Computed values

| compound | symmetry | functional | net magnetic moment [μB/atom] |
|---|---|---|---|
| γ-CuI | F-43m | r²SCAN | 0.00 |